DFT results

Q: What does r2SCAN+rVV10 give for Cs1 Nb1 Te3 (C222_1) (spin-restricted)?
A: The theoretical density is 5.70 g/cm3, the cohesive energy is 3.81 eV/atom and the density of states at the Fermi energy is 0.24 per eV per atom.

Task: estimate the r2SCAN result for Ca7Zr3Sb2O18 (P21/c).
Answer: theoretical density 4.69 g/cm3, energy relative to competing phases -13 meV per atom and cohesive energy 6.04 eV/atom

Q: What does r2SCAN give for Cd1 O6 Pt3 (Cmmm)?
A: The theoretical density is 11.22 g/cm3 and the energy relative to competing phases is -77 meV per atom.

Task: estimate the r2SCAN+U result for Fe2 O5 Po1 (P4/mmm).
Answer: theoretical density 5.97 g/cm3 and energy relative to competing phases 94 meV per atom